DFT results

Crystal, Symmetry, Theory, Result
SnPd7As2, "I4/mmm, #139", r2SCAN meta-GGA, average Pd Bader charge -0.15 e; average Sn Bader charge 0.82 e; average As Bader charge 0.12 e
GaAuTi6, "Pm-3, #200", r2SCAN meta-GGA, second-order elastic constant C11 244 GPa; second-order elastic constant C12 74.2 GPa; second-order elastic constant C44 68.1 GPa
AlAuCa, "Pnma, #62", r2SCAN meta-GGA, "ε″ (interband, 3 eV) 11; ε″ (interband, 5 eV) 4.6"
stannite-type copper zinc germanium selenide, -, r2SCAN meta-GGA, Ge 4p electron count per atom (filled states) 2.2; Se 4p electron count per atom (filled states) 4.7; occupied Se 4p band center relative to the valence band maximum -3.91 eV
clinopyroxene FeCaGe2O6, -, r2SCAN+U shifted to the HSE06 gap, calculated offset of the absorption onset above the band gap 1.70 eV; energy at which direct absorption first reaches 10 per micrometre 5.08 eV; direct absorption coefficient at 589 nm 0.00 per μm; maximum theoretical PV efficiency for a 0.5-micrometer-thick absorber (direct absorption only) 2.8 %
Sc3Si, "Pnma, #62", r2SCAN meta-GGA, second-order elastic constant C11 129 GPa; second-order elastic constant C12 55.1 GPa; second-order elastic constant C13 54.7 GPa; second-order elastic constant C22 139 GPa; second-order elastic constant C23 40.0 GPa; second-order elastic constant C33 116 GPa
CeCsS2F, "P2_1/m, #11", r2SCAN+rVV10, ΔEf -2.45 eV atom⁻¹
Ru4YLaP4, "P4/mmm, #123", r2SCAN meta-GGA, density of states at the Fermi energy 0.37 per eV per atom
HgAs2, "P2_1/c, #14", r2SCAN+rVV10, average Bader volume of Hg 28.4 Å^3; average Bader volume of As 25.4 Å^3
PuTl2NaI6, "R3, #146", r2SCAN+U, ΔEf -1.19 eV atom⁻¹
Fe9W2Hf, "R-3m, #166", r2SCAN meta-GGA, average Hf Bader charge 1.66 e; average W Bader charge 0.20 e; average Fe Bader charge -0.23 e
InZnMn4N2, "P-6m2, #187", r2SCAN meta-GGA, Mn 3d electron count per atom (filled states) 5.4; barycentre of the filled part of the Mn 3d band referenced to the Fermi energy -3.39 eV; Zn 3d electron count per atom (filled states) 10; barycentre of the filled part of the Zn 3d band referenced to the Fermi energy -7.42 eV; In 5s electron count per atom (filled states) 1.2; barycentre of the filled part of the In 5s band referenced to the Fermi energy -6.09 eV
Cs3Ce2ScTe6, C2/m, r2SCAN+rVV10, Cs 5p electron count per atom (filled states) 6.0; occupied Cs 5p band center relative to the valence band maximum -9.28 eV; Ce 5d electron count per atom (filled states) 1.8; Ce 4f electron count per atom (filled states) 1.2; occupied Ce 4f band center relative to the valence band maximum -0.16 eV; Sc 3d electron count per atom (filled states) 1.6
ZnCu2Ti2, "I4/mmm, #139", r2SCAN meta-GGA, bare plasma frequency ωpl 4.66 eV; rms band velocity at the Fermi level 5.44 ×10⁵ m/s; ρ·λ 12.6 ×10⁻¹⁶ Ω m²; plasma frequency along the direction where it is lowest 4.16 eV; largest intraband plasma frequency 4.89 eV; ρ × λ (best axis) 11.7 ×10⁻¹⁶ Ω m²
CaSrS6, "C2, #5", r2SCAN shifted to the HSE06 gap, refractive index along the b axis at 589 nm 2.40; index of refraction at 589 nm for light polarized 24° from the c-axis 2.40; refractive index n at 23° from [100] (λ = 589 nm) 2.49
Ga2Nb4C, "Fd-3m, #227", r2SCAN meta-GGA, average Bader volume of Nb 15.0 Å^3; average Bader volume of Ga 16.9 Å^3; average Bader volume of C 12.3 Å^3